[rSCAN] InAl5P3Sb3 (space group P3m1, #156), biaxially strained by +1.6% in the (0001) plane, cell otherwise fixed: average DOS within approximately ±0.4 eV of the Fermi level = 0.032 states/eV per atom
[vdW-DF-C09] CoPdAu2In (space group P3m1), +2% uniaxial strain along [0001]: average DOS within approximately ±0.4 eV of the Fermi level = 1.007 states/eV per atom, largest single-site spin moment (m_max) = 1.843 Bohr magnetons
[vdW-DF-cx] Sr3W2N6 (space group I4/mmm): average DOS within approximately ±0.4 eV of the Fermi level = 0.120 states/eV per atom
[r²SCAN] Nb2VPd12 (space group I4/m, #87): average DOS within approximately ±0.4 eV of the Fermi level = 0.808 states/eV per atom
[GGA-PBEsol] PdNi5Te6Se2 (space group R3m, #160), pressurized to 1.5 GPa: average DOS within approximately ±0.4 eV of the Fermi level = 0.589 states/eV per atom
[GGA-PBEsol] Li3NpSe4 (space group Fmmm, #69): average DOS within approximately ±0.4 eV of the Fermi level = 0.649 states/eV per atom, spin polarization near EF = 96.61 %, arithmetic mean of the Voigt and Reuss shear moduli = 21.85 GPa, Young's modulus E in the Hill approximation = 55.94 GPa, Poisson's ratio (Hill) = 0.280, vL (polycrystal) = 3.513 km s⁻¹
[GFN1-xTB (tight binding)] niobium(IV) selenide (space group P6_3mc, #186): average DOS within approximately ±0.4 eV of the Fermi level = 1.121 states/eV per atom
[r²SCAN+rVV10] ScCoBC (space group Pmc2_1, #26): average DOS within approximately ±0.4 eV of the Fermi level = 0.565 states/eV per atom